Compound & Space group & Method & Remark & Result \\
\hline
beta-Ge3N4 & P63/m & HSE06 hybrid DFT & - & phonon thermal conductivity along a at 300 K from the BTE with HSE06 force constants 43.00 W m⁻¹ K⁻¹; BTE-calculated LTC along the b axis at 300 K using HSE06 43.00 W m⁻¹ K⁻¹; BTE-predicted c-direction phonon thermal conductivity κph at 300 K in HSE06 112.06 W m⁻¹ K⁻¹; Λ at κ_cum/κL = 0.5 (HSE06 phonon BTE, 300 K) 101.2 nm; average isotopically pure lattice thermal conductivity at 300 K (BTE, HSE06) 77.01 W m⁻¹ K⁻¹; fractional four-phonon scattering rate Γ4/Γ_tot of heat-carrying phonons at 300 K from the HSE06 Boltzmann transport equation (BTE) 5.4 % \\
CuIn2Se3I & Cm & HSE06 hybrid DFT & - & phonon thermal conductivity along a at 300 K from the BTE with HSE06 force constants 2.05 W m⁻¹ K⁻¹; BTE-calculated LTC along the b axis at 300 K using HSE06 3.61 W m⁻¹ K⁻¹; BTE-predicted c-direction phonon thermal conductivity κph at 300 K in HSE06 1.74 W m⁻¹ K⁻¹; Λ at κ_cum/κL = 0.5 (HSE06 phonon BTE, 300 K) 52.0 nm; average isotopically pure lattice thermal conductivity at 300 K (BTE, HSE06) 2.46 W m⁻¹ K⁻¹; fractional four-phonon scattering rate Γ4/Γ_tot of heat-carrying phonons at 300 K from the HSE06 Boltzmann transport equation (BTE) 19.0 % \\
CrCaBaF7 & No. 14 & HSE06 hybrid DFT & without scattering by spins & phonon thermal conductivity along a at 300 K from the BTE with HSE06 force constants 0.87 W m⁻¹ K⁻¹; BTE-calculated LTC along the b axis at 300 K using HSE06 0.99 W m⁻¹ K⁻¹; BTE-predicted c-direction phonon thermal conductivity κph at 300 K in HSE06 1.06 W m⁻¹ K⁻¹; average isotopically pure lattice thermal conductivity at 300 K (BTE, HSE06) 0.97 W m⁻¹ K⁻¹; BTE-calculated κ_latt in the direction of easiest heat flow at 300 K (DFT-HSE06) 1.08 W m⁻¹ K⁻¹ \\
AlInO3 & No. 194 & HSE06 hybrid DFT & - & phonon thermal conductivity along a at 300 K from the BTE with HSE06 force constants 28.78 W m⁻¹ K⁻¹; BTE-calculated LTC along the b axis at 300 K using HSE06 28.78 W m⁻¹ K⁻¹; BTE-predicted c-direction phonon thermal conductivity κph at 300 K in HSE06 24.50 W m⁻¹ K⁻¹; Λ at κ_cum/κL = 0.5 (HSE06 phonon BTE, 300 K) 93.5 nm; average isotopically pure lattice thermal conductivity at 300 K (BTE, HSE06) 27.40 W m⁻¹ K⁻¹; fractional four-phonon scattering rate Γ4/Γ_tot of heat-carrying phonons at 300 K from the HSE06 Boltzmann transport equation (BTE) 2.6 % \\
Ga2FeO4 & No. 74 & HSE06 hybrid DFT & without scattering by spins & phonon thermal conductivity along a at 300 K from the BTE with HSE06 force constants 20.64 W m⁻¹ K⁻¹; BTE-calculated LTC along the b axis at 300 K using HSE06 22.07 W m⁻¹ K⁻¹; BTE-predicted c-direction phonon thermal conductivity κph at 300 K in HSE06 20.73 W m⁻¹ K⁻¹; average isotopically pure lattice thermal conductivity at 300 K (BTE, HSE06) 21.30 W m⁻¹ K⁻¹; BTE-calculated κ_latt in the direction of easiest heat flow at 300 K (DFT-HSE06) 22.07 W m⁻¹ K⁻¹ \\
ScNaGe2O6 & No. 15 & HSE06 hybrid DFT & - & phonon thermal conductivity along a at 300 K from the BTE with HSE06 force constants 2.53 W m⁻¹ K⁻¹; BTE-calculated LTC along the b axis at 300 K using HSE06 2.79 W m⁻¹ K⁻¹; BTE-predicted c-direction phonon thermal conductivity κph at 300 K in HSE06 4.21 W m⁻¹ K⁻¹; Λ at κ_cum/κL = 0.5 (HSE06 phonon BTE, 300 K) 16.6 nm; average isotopically pure lattice thermal conductivity at 300 K (BTE, HSE06) 3.16 W m⁻¹ K⁻¹; fractional four-phonon scattering rate Γ4/Γ_tot of heat-carrying phonons at 300 K from the HSE06 Boltzmann transport equation (BTE) 18.0 % \\
Zr7Sr2O16 & No. 148 & HSE06 hybrid DFT & - & phonon thermal conductivity along a at 300 K from the BTE with HSE06 force constants 5.44 W m⁻¹ K⁻¹; BTE-calculated LTC along the b axis at 300 K using HSE06 5.44 W m⁻¹ K⁻¹; BTE-predicted c-direction phonon thermal conductivity κph at 300 K in HSE06 6.39 W m⁻¹ K⁻¹; Λ at κ_cum/κL = 0.5 (HSE06 phonon BTE, 300 K) 36.4 nm; average isotopically pure lattice thermal conductivity at 300 K (BTE, HSE06) 5.78 W m⁻¹ K⁻¹; fractional four-phonon scattering rate Γ4/Γ_tot of heat-carrying phonons at 300 K from the HSE06 Boltzmann transport equation (BTE) 3.6 % \\
ordered Sc0.5Al0.5N & No. 26 & HSE06 hybrid DFT & - & phonon thermal conductivity along a at 300 K from the BTE with HSE06 force constants 61.41 W m⁻¹ K⁻¹; BTE-calculated LTC along the b axis at 300 K using HSE06 40.23 W m⁻¹ K⁻¹; BTE-predicted c-direction phonon thermal conductivity κph at 300 K in HSE06 58.83 W m⁻¹ K⁻¹; Λ at κ_cum/κL = 0.5 (HSE06 phonon BTE, 300 K) 79.5 nm; average isotopically pure lattice thermal conductivity at 300 K (BTE, HSE06) 53.53 W m⁻¹ K⁻¹; fractional four-phonon scattering rate Γ4/Γ_tot of heat-carrying phonons at 300 K from the HSE06 Boltzmann transport equation (BTE) 3.0 % \\
double perovskite CrMn2SbO6 & - & HSE06 hybrid DFT & without scattering by spins & phonon thermal conductivity along a at 300 K from the BTE with HSE06 force constants 4.52 W m⁻¹ K⁻¹; BTE-calculated LTC along the b axis at 300 K using HSE06 4.24 W m⁻¹ K⁻¹; BTE-predicted c-direction phonon thermal conductivity κph at 300 K in HSE06 4.84 W m⁻¹ K⁻¹; average isotopically pure lattice thermal conductivity at 300 K (BTE, HSE06) 4.61 W m⁻¹ K⁻¹; BTE-calculated κ_latt in the direction of easiest heat flow at 300 K (DFT-HSE06) 5.06 W m⁻¹ K⁻¹ \\
kyawthuite (bismuth antimonate) & No. 15 & HSE06 hybrid DFT & - & phonon thermal conductivity along a at 300 K from the BTE with HSE06 force constants 8.15 W m⁻¹ K⁻¹; BTE-calculated LTC along the b axis at 300 K using HSE06 6.47 W m⁻¹ K⁻¹; BTE-predicted c-direction phonon thermal conductivity κph at 300 K in HSE06 9.52 W m⁻¹ K⁻¹; Λ at κ_cum/κL = 0.5 (HSE06 phonon BTE, 300 K) 31.4 nm; average isotopically pure lattice thermal conductivity at 300 K (BTE, HSE06) 7.72 W m⁻¹ K⁻¹; fractional four-phonon scattering rate Γ4/Γ_tot of heat-carrying phonons at 300 K from the HSE06 Boltzmann transport equation (BTE) 9.7 % \\
V2NiTe2O10 & No. 2 & HSE06 hybrid DFT & without scattering by spins & phonon thermal conductivity along a at 300 K from the BTE with HSE06 force constants 1.87 W m⁻¹ K⁻¹; BTE-calculated LTC along the b axis at 300 K using HSE06 3.05 W m⁻¹ K⁻¹; BTE-predicted c-direction phonon thermal conductivity κph at 300 K in HSE06 2.87 W m⁻¹ K⁻¹; average isotopically pure lattice thermal conductivity at 300 K (BTE, HSE06) 2.62 W m⁻¹ K⁻¹; BTE-calculated κ_latt in the direction of easiest heat flow at 300 K (DFT-HSE06) 3.11 W m⁻¹ K⁻¹ \\
CdV2O10P2 & No. 43 & HSE06 hybrid DFT & without scattering by spins & phonon thermal conductivity along a at 300 K from the BTE with HSE06 force constants 1.24 W m⁻¹ K⁻¹; BTE-calculated LTC along the b axis at 300 K using HSE06 1.33 W m⁻¹ K⁻¹; BTE-predicted c-direction phonon thermal conductivity κph at 300 K in HSE06 1.54 W m⁻¹ K⁻¹; average isotopically pure lattice thermal conductivity at 300 K (BTE, HSE06) 1.38 W m⁻¹ K⁻¹; BTE-calculated κ_latt in the direction of easiest heat flow at 300 K (DFT-HSE06) 1.54 W m⁻¹ K⁻¹ \\
GaGeO3 & No. 162 & HSE06 hybrid DFT & - & phonon thermal conductivity along a at 300 K from the BTE with HSE06 force constants 43.95 W m⁻¹ K⁻¹; BTE-calculated LTC along the b axis at 300 K using HSE06 43.95 W m⁻¹ K⁻¹; BTE-predicted c-direction phonon thermal conductivity κph at 300 K in HSE06 23.43 W m⁻¹ K⁻¹; Λ at κ_cum/κL = 0.5 (HSE06 phonon BTE, 300 K) 276.0 nm; average isotopically pure lattice thermal conductivity at 300 K (BTE, HSE06) 38.01 W m⁻¹ K⁻¹; fractional four-phonon scattering rate Γ4/Γ_tot of heat-carrying phonons at 300 K from the HSE06 Boltzmann transport equation (BTE) 3.7 % \\
Bi4CaO9 & No. 13 & HSE06 hybrid DFT & - & phonon thermal conductivity along a at 300 K from the BTE with HSE06 force constants 1.35 W m⁻¹ K⁻¹; BTE-calculated LTC along the b axis at 300 K using HSE06 1.29 W m⁻¹ K⁻¹; BTE-predicted c-direction phonon thermal conductivity κph at 300 K in HSE06 1.73 W m⁻¹ K⁻¹; Λ at κ_cum/κL = 0.5 (HSE06 phonon BTE, 300 K) 16.0 nm; average isotopically pure lattice thermal conductivity at 300 K (BTE, HSE06) 1.45 W m⁻¹ K⁻¹; fractional four-phonon scattering rate Γ4/Γ_tot of heat-carrying phonons at 300 K from the HSE06 Boltzmann transport equation (BTE) 13.2 % \\
Ga2Sr3N4 & No. 52 & HSE06 hybrid DFT & - & phonon thermal conductivity along a at 300 K from the BTE with HSE06 force constants 2.59 W m⁻¹ K⁻¹; BTE-calculated LTC along the b axis at 300 K using HSE06 3.18 W m⁻¹ K⁻¹; BTE-predicted c-direction phonon thermal conductivity κph at 300 K in HSE06 2.12 W m⁻¹ K⁻¹; Λ at κ_cum/κL = 0.5 (HSE06 phonon BTE, 300 K) 18.5 nm; average isotopically pure lattice thermal conductivity at 300 K (BTE, HSE06) 2.66 W m⁻¹ K⁻¹; fractional four-phonon scattering rate Γ4/Γ_tot of heat-carrying phonons at 300 K from the HSE06 Boltzmann transport equation (BTE) 6.0 % \\
Tl2Sc2Y2O & No. 139 & HSE06 hybrid DFT & without scattering by electrons; metallic, and in good metals electrons carry most of the heat; the lattice part leaves out scattering by electrons, so may be too high & phonon thermal conductivity along a at 300 K from the BTE with HSE06 force constants 9.01 W m⁻¹ K⁻¹; BTE-calculated LTC along the b axis at 300 K using HSE06 9.01 W m⁻¹ K⁻¹; BTE-predicted c-direction phonon thermal conductivity κph at 300 K in HSE06 2.56 W m⁻¹ K⁻¹; average isotopically pure lattice thermal conductivity at 300 K (BTE, HSE06) 6.87 W m⁻¹ K⁻¹; BTE-calculated κ_latt in the direction of easiest heat flow at 300 K (DFT-HSE06) 9.01 W m⁻¹ K⁻¹ \\